Computed values

Within DLPNO-CCSD(T)/CBS//B3LYP-D4 plus ωB97M-V/SMD solvation, the aqueous reaction CH3C(O)OOH + H10Si5 (SMILES [SiH2]1[SiH2][SiH2][SiH2][SiH2]1) → CH3COOH + H10OSi5 (SMILES O1[SiH2][SiH2][SiH2][SiH2][SiH2]1) (undissociated molecules at 1 mol/L in pure water, no explicit solvent) (remark: checked against only a few measurements) is found to have a ΔrG(25 °C) of -495.0 kJ/mol.
Within DFT-LDA, SrZrO₃ (perovskite, 8 f.u.) with Er-for-Zr substitution (×2) and O vacancy (×1) (lowest arrangement found, stress-free, space group Pm, pseudocubic axes a ≤ b ≤ c) (remark: not checked against measurements; the cell is polar, so this may be a frozen ferroelectric's response; includes local shifts around the defects) is found to have an ionic polarization P_ion (nominal charges) of 3.3 μC cm⁻².